r2SCAN+rVV10 run on 8-formula-unit perovskite BaZrO3 cell containing 2 Na in place of Ba and 1 vacant O site, lowest arrangement found, stress-free, space group Pmm2 (remark: not checked against measurements) finished: mean bond distance around Ba = 2.906 Å, length of the shortest bond to any barium atom = 2.781 Å, effective coordination number of Ba = 11.0, maximum Ba displacement from the ideal position = 0.11 Å, mean bond distance around Na = 2.701 Å, length of the shortest bond to any sodium atom = 2.528 Å
r2SCAN+rVV10 run on 8-formula-unit perovskite BaZrO3 cell containing 1 Zn in place of Zr and 1 vacant O site, lowest arrangement found, stress-free, space group Cm (remark: not checked against measurements; its symmetry isn't settled) finished: mean bond distance around Ba = 2.946 Å, length of the shortest bond to any barium atom = 2.866 Å, effective coordination number of Ba = 11.3, maximum Ba displacement from the ideal position = 0.12 Å, mean bond distance around Zr = 2.086 Å, length of the shortest bond to any zirconium atom = 1.904 Å